First-principles data

HSE06 ΔSCF on r2SCAN+rVV10 geometries predicts that a C atom (bonded to 3 H and Si; one of 2 alike) of intact adsorbed SiMe2Cl2 on amorphous HfO2 with 6.7 OH per nm² (coverage 0.84 per nm²) (remark: not checked against measurements; one small patch, and a learned potential made the glass; at best metastable, as a reacted form is lower; a bond of the surface opens) has a core-level C 1s binding-energy shift (relative to C bonded to 3 H and Si in gaseous SiMe2Cl2) of -1.55 eV.

TASK on r2SCAN geometries predicts that BAs (F-43m) with Ge on 1.56% of the As sites (5.7×10²⁰ cm⁻³) (periodic array of neutral dopants, at the undoped r2SCAN lattice, no spin-orbit coupling) (remark: the same calculation in HSE06 missed its lab check) has a calculated doped-minus-undoped band gap difference using the host-like band edges of -0.056 eV.